DFT results

Calculations on a Ga atom (bonded to 5 O at 1.84 to 2.09 Å) in amorphous In-Ga oxide (In:Ga = 1:5) (defect-free, quenched sample 4) with HSE06 on r2SCAN geometries (remark: such values missed their lab check; a learned potential made the glass) yield a gallium-71 quadrupolar coupling C_Q of 12.7 MHz.

With HSE06 on r2SCAN geometries, we obtain for a Ga atom (bonded to 4 O at 1.81 to 1.87 Å) (the lower in coupling of 2 such) in amorphous In-Ga-Zn oxide (In:Ga:Zn = 1:2:1) (defect-free, quenched sample 6) (remark: such values missed their lab check; a learned potential made the glass) a gallium-71 quadrupolar coupling C_Q of 11.1 MHz.

With HSE06 on r2SCAN geometries, we obtain for a Ga atom (bonded to 4 O; 3.26 Å from the defect) at an O vacancy holding one H (charge -1; as H on metal; the missing O was bonded to 2 Ga and 1 Zn; nearest metals Ga at 1.8 Å, Ga at 1.9 Å, Ga at 3.1 Å, Ga at 3.1 Å and Zn at 3.3 Å) in amorphous gallium zinc oxide with an atomic Ga:Zn ratio of 2:1 (remark: such values missed their lab check; a learned potential made the glass; metals trap two of the electrons; the sign means little, as η is near 1) a gallium-71 quadrupolar coupling C_Q of 11.1 MHz.

Calculations on a Ga atom (bonded to 4 O; 3.28 Å from the defect) at an O vacancy holding two H (charge +2; as one H on metal and a hydroxyl; the missing O was bonded to 2 Ga and 1 Zn; nearest metals Ga at 1.5 Å, Zn at 2.4 Å, Ga at 2.5 Å, Zn at 3.1 Å and Zn at 3.3 Å) in amorphous gallium zinc oxide with an atomic Ga:Zn ratio of 1:1 with LAK on r2SCAN geometries (remark: such values missed their lab check; a learned potential made the glass) yield a gallium-71 quadrupolar coupling C_Q of 18.4 MHz.

Calculations on a Ga atom (bonded to 4 O; 3.27 Å from the defect) at interstitial H (charge -1; as H on metal; nearest metals Zn at 1.7 Å, Ga at 1.7 Å, Ga at 2.6 Å, Ga at 2.6 Å and Ga at 3.3 Å) in amorphous gallium zinc oxide with an atomic Ga:Zn ratio of 5:1 with HSE06 on r2SCAN geometries (remark: such values missed their lab check; a learned potential made the glass; usually not the lowest form at this charge; the sign means little, as η is near 1) yield a gallium-71 quadrupolar coupling C_Q of -12.7 MHz.

Calculations on a Ga atom (bonded to 5 O; 3.97 Å from the defect) at interstitial H (charge -1; as H on metal; nearest metals Ga at 1.5 Å, Ga at 2.6 Å, Ga at 3.4 Å, Ga at 3.4 Å and Ga at 3.5 Å) in amorphous Ga2O3 with HSE06 on r2SCAN geometries (remark: such values missed their lab check; a learned potential made the glass; usually not the lowest form at this charge; the sign means little, as η is near 1) yield a gallium-71 quadrupolar coupling C_Q of -6.9 MHz.

With HSE06 on r2SCAN geometries, we obtain for a Ga atom (bonded to 4 O; 3.62 Å from the defect) at interstitial H (charge +1; as a hydroxyl; nearest metals Ga at 2.4 Å, Ga at 2.5 Å, In at 3.0 Å, Ga at 3.2 Å and Ga at 3.3 Å) in amorphous indium gallium oxide with an atomic In:Ga ratio of 1:2 (remark: such values missed their lab check; a learned potential made the glass; includes a lasting rearrangement of the glass) a gallium-71 quadrupolar coupling C_Q of 16.6 MHz.

With HSE06 on r2SCAN geometries, we obtain for a Ga atom (bonded to 4 O at 1.82 to 1.86 Å) (the higher in coupling of 2 such) in amorphous In-Ga-Zn oxide (In:Ga:Zn = 1:4:1) (defect-free, quenched sample 7) (remark: such values missed their lab check; a learned potential made the glass) a gallium-71 quadrupolar coupling C_Q of 9.5 MHz.

Calculations on a Ga atom (bonded to 4 O; 3.63 Å from the defect) at an O vacancy with one H 2.3 Å away (charge -1; as H on metal; the missing O was bonded to 1 In and 2 Ga; the metals nearest to the vacant site are Ga at 1.5 Å, Zn at 1.6 Å, Zn at 2.3 Å, Ga at 2.5 Å and Ga at 3.0 Å) in glassy InGaZnO4 with LAK on r2SCAN geometries (remark: such values missed their lab check; a learned potential made the glass; metals trap two of the electrons, and in HSE06 such forms are almost never as stable as charge +1) yield a gallium-71 quadrupolar coupling C_Q of 16.1 MHz.